First-principles data

rhombohedral VS$_{2}$ (R3m, no. 160)
functional: r2SCAN+rVV10
energy cost of exfoliation per unit area (ΔE$_{exf}$): 21.7 meV Å⁻²
E$_{exfol}$/atom: 63 meV atom⁻¹
ionisation energy of the monolayer: 6.30 eV
single-layer electron affinity: 5.82 eV

tetragonal Bi$_{2}$O$_{2}$IBr (P4mm, no. 99)
functional: r2SCAN+rVV10
energy cost of exfoliation per unit area (ΔE$_{exf}$): 18.2 meV Å⁻²
E$_{exfol}$/atom: 47 meV atom⁻¹
vacuum level shift ΔE$_{vac}$ across the layer: 0.24 eV

rhombohedral PbSb$_{2}$Te$_{4}$ (R-3m, no. 166)
functional: r2SCAN+rVV10
energy cost of exfoliation per unit area (ΔE$_{exf}$): 19.7 meV Å⁻²
E$_{exfol}$/atom: 46 meV atom⁻¹
ionisation energy of the monolayer: 5.23 eV

monoclinic FeTl$_{2}$Cl$_{2}$F$_{2}$ (C2/m, no. 12)
functional: r2SCAN+U+rVV10
energy cost of exfoliation per unit area (ΔE$_{exf}$): 22.1 meV Å⁻²
E$_{exfol}$/atom: 73 meV atom⁻¹
ionisation energy of the monolayer: 5.30 eV

monoclinic Sn$_{2}$SeS$_{3}$ (Cm, no. 8)
functional: r2SCAN+rVV10
energy cost of exfoliation per unit area (ΔE$_{exf}$): 16.2 meV Å⁻²
E$_{exfol}$/atom: 64 meV atom⁻¹
vacuum level shift ΔE$_{vac}$ across the layer: 0.18 eV

triclinic GaCdCl$_{4}$ (P-1, no. 2)
functional: r2SCAN+rVV10
energy cost of exfoliation per unit area (ΔE$_{exf}$): 11.1 meV Å⁻²
E$_{exfol}$/atom: 33 meV atom⁻¹
ionisation energy of the monolayer: 6.58 eV
single-layer electron affinity: 3.19 eV

MoO3 (Pc)
functional: r2SCAN+rVV10
energy cost of exfoliation per unit area (ΔE$_{exf}$): 31.1 meV Å⁻²
E$_{exfol}$/atom: 51 meV atom⁻¹
rigid-layer exfoliation energy: 61.2 meV Å⁻²
exfoliation energy for a more favorable stacking order: 49.4 meV Å⁻²
vacuum level shift ΔE$_{vac}$ across the layer: 3.04 eV

rhombohedral AlCu$_{2}$Ba$_{2}$ (R-3m, no. 166)
functional: r2SCAN+rVV10
energy cost of exfoliation per unit area (ΔE$_{exf}$): 41.4 meV Å⁻²
E$_{exfol}$/atom: 133 meV atom⁻¹
exfoliation energy for a more favorable stacking order: 43.8 meV Å⁻²
monolayer density of states at the Fermi level: 0.65 per eV per atom
Φ$_{monolayer}$: 2.72 eV